Q: What does HSE06 give for a configurationally random alloy of Sc0.625Bi0.375VO4 [I41/amd]?
A: The calculated energy band gap is 3.71 eV.

Task: estimate the r2SCAN result for a dilute solid solution of bismuth in dicalcium ruthenate [P21/c] (remark: it replaces Ca; with a chemical potential of -4.67 eV for the replaced atom).
Answer: enthalpy of solution from the pure element -0.07 eV

Q: What does HSE06 give for a Sc-for-Zr substitution adjacent to an Y-for-Zr substitution in m-zirconium dioxide (remark: the host may rearrange around Sc_Zr–Y_Zr(0))?
A: The E_bind (isolated defects minus complex) for neutral pair from neutral constituents is 1.36 eV.

Task: estimate the r2SCAN with HSE06 band edges result for a Cd-site vacancy in cadmium germanium nitride [I-42d] (host decomposition products as atomic reservoirs).
Answer: defect formation energy of the +4 charge state for E_F at the valence band edge 2.65 eV, defect formation energy of the +2 charge state for E_F at the valence band edge 3.14 eV, defect formation energy of the -1 charge state for E_F at the valence band edge 5.31 eV and defect formation energy of the -2 charge state for E_F at the valence band edge 6.52 eV

Task: estimate the r2SCAN result for the (101) surface plane of SrMgO2 [Pnma] (Mg termination above O, from the bulk band edges).
Answer: CBM depth below vacuum -0.05 eV

Q: What does r2SCAN with HSE06 band edges give for a F-site vacancy in Sr3B6O11F2 [P21] (at (0.34, 0.44, 0.9) on Wyckoff site 2a, growth optimized to form this defect) (remark: further charges may be stable)?
A: The ΔH_f (E_F = E_VBM + E_g/2) is 0.22 eV.

Task: estimate the r2SCAN+rVV10 result for Ba8RhAu2 [C2/m].
Answer: vertical distance between the top and bottom atoms of a layer 5.29 Å, center-to-center distance between adjacent layers in the bulk 7.84 Å and shortest interlayer contact 4.61 Å

Q: What does r2SCAN with HSE06 band edges give for a Zr-for-Sc substitution in Sc2In4O9 [P-3c1] (at the allowed chemical potentials that minimize its formation energy)?
A: The ΔH_f (E_F = E_VBM + E_g/2) is -1.03 eV.

Task: estimate the r2SCAN result for the (001) surface plane of orthorhombic tin(II) fluoride (F termination above Sn, from the bulk band edges).
Answer: CBM depth below vacuum 2.28 eV

Q: What does HSE06 give for a N-for-O substitution in rutile stannic oxide [P42/mnm]?
A: The acceptor ionization energy (0/−) is 2.48 eV and the acceptor level (0/−) below E_c is 0.36 eV.

Q: What does r2SCAN give for the (10-10) surface of Cr5Si3B [P63/mcm] (ending in Si over Cr)?
A: The work function φ is 4.70 eV.

Task: estimate the r2SCAN+rVV10 with HSE06 band edges result for a native Mo interstitial in molybdenum(VI) oxide-II [P21/m] (remark: further charges may be stable).
Answer: unpaired-electron count n_unp at a net charge of +6 0.00, unpaired-electron count n_unp at a net charge of +5 1, unpaired-electron count n_unp at a net charge of +4 0.00, unpaired-electron count n_unp at a net charge of +3 1, unpaired-electron count n_unp at a net charge of +1 1 and unpaired-electron count n_unp at a net charge of 0 0.00

Task: estimate the r2SCAN result for a N-for-O substitution adjacent to an O-site vacancy in β-gallium(III) oxide.
Answer: triple donor level (3+/2+) above E_v -0.02 eV, double donor level (2+/+) above E_v 0.67 eV and transition level (+/−) above E_v 2.25 eV

Task: estimate the r2SCAN result for a neutral Pt-site vacancy in Pt2Al [Pnma] (Pt-rich growth conditions, 4c site at fractional coordinates (0.05, 0.25, 0.21)).
Answer: formation energy without structural relaxation 1.48 eV and change in net magnetisation 0.0 Bohr magnetons

Q: What does HSE06 give for the (001) surface plane of indium vanadate-I (O termination above V, from the bulk band edges)?
A: The ionization potential is 9.25 eV.

Task: estimate the DD-RSH-CAM result for a Li-for-Sr substitution in Sr2Sb2O2Se3 [C2/m] (remark: By its imaginary polar vibration the perfect crystal would distort at 0 K, and these numbers are for the undistorted form).
Answer: acceptor ionization energy (0/−) 0.00 eV and acceptor level (0/−) below E_c 1.23 eV